Q: What does PBEsol give for RuPt (R-3m) (+1% biaxial strain in the (0001) plane)?
A: The density of states within about 0.2 eV of the Fermi level is 1.373 states/eV per atom, the mean Fermi velocity is 4.498 10⁵ m/s, the energy relative to the unstrained cell is 5.172 meV/atom and the mean in-plane stress, positive in tension is 6.144 GPa.

Task: estimate the revPBE result for AlTiBi2O6 (P4/mmm).
Answer: density of states within about 0.2 eV of the Fermi level 0.296 states/eV per atom

Q: What does vdW-DF2 give for TiKOSe (Pmm2)?
A: The density of states within about 0.2 eV of the Fermi level is 0.413 states/eV per atom, the mean Fermi velocity is 1.620 10⁵ m/s, the spin polarisation near the Fermi level is 95.59 % and the largest spin moment on one atom is 0.947 μB.

Q: What does PBE give for NiCoVSi6 (I4mm)?
A: The density of states within about 0.2 eV of the Fermi level is 0.321 states/eV per atom.

Q: What does rSCAN give for orthorhombic PtGe?
A: The density of states within about 0.2 eV of the Fermi level is 0.236 states/eV per atom.

Task: estimate the PBEsol result for NiRu2Ge2Si (P3m1).
Answer: density of states within about 0.2 eV of the Fermi level 0.961 states/eV per atom

Task: estimate the PBEsol result for In3Ga2Sb5 (R3m) (-1.5% biaxial strain in the (0001) plane) (remark: doubtful).
Answer: density of states within about 0.2 eV of the Fermi level 0.029 states/eV per atom

Task: estimate the PBEsol result for HfP (Fm-3m).
Answer: density of states within about 0.2 eV of the Fermi level 0.423 states/eV per atom and mean Fermi velocity 8.700 10⁵ m/s

Task: estimate the revPBE result for MoTiCN (R3m).
Answer: density of states within about 0.2 eV of the Fermi level 0.394 states/eV per atom and mean Fermi velocity 5.205 10⁵ m/s

Task: estimate the WC result for Ga2Nb (P6/mmm).
Answer: density of states within about 0.2 eV of the Fermi level 0.510 states/eV per atom and mean Fermi velocity 4.533 10⁵ m/s

Q: What does PBEsol give for Cu6RhIr (P-6m2) (biaxially strained by +1.6% in the (0001) plane)?
A: The density of states within about 0.2 eV of the Fermi level is 0.921 states/eV per atom and the mean in-plane stress, positive in tension is 5.371 GPa.

Q: What does PBEsol give for CdVO3 (P4mm)?
A: The density of states within about 0.2 eV of the Fermi level is 0.492 states/eV per atom, the shear modulus (Hill average) is 17.49 GPa, the Young's modulus (Hill average) is 48.75 GPa, the elastic constant C11 is 167.1 GPa, the elastic constant C12 is 99.22 GPa and the elastic constant C13 is 61.57 GPa.

Task: estimate the LDA result for NbOTe (Cmmm).
Answer: density of states within about 0.2 eV of the Fermi level 0.692 states/eV per atom

Task: estimate the PBEsol result for RuWSi (P-62m) (remark: doubtful: the average over energy may be far from the value at the Fermi level itself, and can even change the other way).
Answer: density of states within about 0.2 eV of the Fermi level 0.938 states/eV per atom

Q: What does PBEsol+SOC give for ordered Sn0.5Ge0.2Si0.3 (R3m) (+3% strain along the [0001] axis, no transverse cell relaxation)?
A: The density of states within about 0.2 eV of the Fermi level is 0.123 states/eV per atom.

Q: What does PBE+U give for WO2Cl (P4/mmm)?
A: The density of states within about 0.2 eV of the Fermi level is 0.323 states/eV per atom and the mean Fermi velocity is 6.071 10⁵ m/s.

Q: What does revTPSS give for InAg4Mg3 (R-3m) (biaxially strained by +0.5% in the (0001) plane)?
A: The density of states within about 0.2 eV of the Fermi level is 0.253 states/eV per atom.

Q: What does r2SCAN give for W4VN5 (I4/m) (at 3 GPa)?
A: The density of states within about 0.2 eV of the Fermi level is 0.397 states/eV per atom, the spin polarisation near the Fermi level is 53.96 % and the largest spin moment on one atom is 2.081 μB.

Task: estimate the SCAN result for NiCoIrSi6 (I4mm).
Answer: density of states within about 0.2 eV of the Fermi level 0.279 states/eV per atom

Q: What does r2SCAN give for AlScAs2 (P4/mmm) (remark: doubtful)?
A: The density of states within about 0.2 eV of the Fermi level is 0.173 states/eV per atom.

Task: estimate the PBE result for ordered Zr0.25Hf0.75Si (Pmm2) (at 6 GPa).
Answer: density of states within about 0.2 eV of the Fermi level 0.428 states/eV per atom

Q: What does PBEsol give for ordered TiSi0.5Ge0.5 (C2/m)?
A: The density of states within about 0.2 eV of the Fermi level is 0.535 states/eV per atom and the mean Fermi velocity is 3.399 10⁵ m/s.

Task: estimate the PBEsol result for CSi4 (R-3m).
Answer: density of states within about 0.2 eV of the Fermi level 0.168 states/eV per atom

Task: estimate the PBE result for Li3Ag3Sn2 (Pmm2) (-1% biaxial strain in the (001) plane).
Answer: density of states within about 0.2 eV of the Fermi level 0.269 states/eV per atom, energy relative to the unstrained cell 1.012 meV/atom and mean in-plane stress, positive in tension -0.862 GPa

Q: What does LDA give for Ti2Y2O3S3 (P-4m2) (at 2.5 GPa)?
A: The density of states within about 0.2 eV of the Fermi level is 0.631 states/eV per atom and the largest spin moment on one atom is 0.000 μB.

Task: estimate the PBEsol result for Ni2LuB2Ge (I4/mmm).
Answer: density of states within about 0.2 eV of the Fermi level 0.355 states/eV per atom, Drude plasma energy (mean over directions) 4.811 eV, Drude plasma energy (in the basal plane) 4.702 eV, Drude plasma energy (along c) 5.021 eV, resistivity times mean free path, ρλ (mean over directions) 12.57 10⁻¹⁶ Ω m² and resistivity times mean free path, ρλ (in the basal plane) 13.50 10⁻¹⁶ Ω m²

Q: What does PBEsol give for Sn2Ag3Au3 (P-6m2)?
A: The density of states within about 0.2 eV of the Fermi level is 0.264 states/eV per atom.

Q: What does PW91 give for VTaTi2C4 (C2/m) (-4.5% biaxial strain in (001), no Poisson relaxation)?
A: The density of states within about 0.2 eV of the Fermi level is 0.331 states/eV per atom.

Q: What does SCAN give for NbNCl (Pmn21)?
A: The density of states within about 0.2 eV of the Fermi level is 0.342 states/eV per atom.

Task: estimate the PBE result for Y2La (P-6m2) (uniaxial strain ε = +1.2% along [11-20]).
Answer: density of states within about 0.2 eV of the Fermi level 1.885 states/eV per atom, energy relative to the unstrained cell 0.704 meV/atom and uniaxial stress, positive in tension 0.595 GPa

Task: estimate the PBEsol result for MgCu6Zn (P4/mmm).
Answer: density of states within about 0.2 eV of the Fermi level 0.288 states/eV per atom

Task: estimate the PBE result for Fe2OSeI2 (P4mm).
Answer: density of states within about 0.2 eV of the Fermi level 0.912 states/eV per atom, spin polarisation near the Fermi level -35.04 % and largest spin moment on one atom 2.316 μB